We ran DFT-PBEsol on the (11-20) surface of NbRu3RhGa3 (space group R-3m) and found that its surface energy σ is 2.1 J/m².
When Bi2NiTiO6 (space group #146) is calculated with r2SCAN+U, the E_f is -1.9 eV per atom.
When CaScAg2 (space group #123) is calculated with DFT-PBEsol, the magnetic moment per atom is 0.0 μ_B/atom.
When PdPtCd2 (space group #123) is calculated with DFT (r2SCAN), the E_f is -0.4 eV per atom.